HSE06 gives Pb4Sr2O4BrCl3 (space group No. 1) (-1% biaxial strain in the (001) plane) a calculated minimum direct band gap of 3.400 eV.

B1WC predicts that Na2SiSe3 (space group No. 36) has a calculated minimum direct band gap of 3.426 eV.

DD-r2SCANH predicts that SnHfSr2O6 (space group No. 225) (at 10 GPa) has a calculated minimum direct band gap of 7.532 eV.

PBEsol gives Zn4HgSeTe4 (space group No. 8) (at 4.5 GPa) a calculated minimum direct band gap of 0.686 eV.

r2SCANh gives Ga2In4P5As (space group No. 156) (+4.5% uniaxial strain along [1-100], other dimensions held) a calculated minimum direct band gap of 0.710 eV.

SCAN0 predicts that BeLiNaGeSe4 (space group No. 82) (+1% uniaxial strain along [001], other dimensions held) has a calculated minimum direct band gap of 4.315 eV.

r²SCAN predicts that AlAu2LaO4 (space group No. 12) has a calculated minimum direct band gap of 1.911 eV.

HSE06+D3 predicts that BiF3 (space group No. 63) has a calculated minimum direct band gap of 6.397 eV and a median optical excitation energy of 9.887 eV.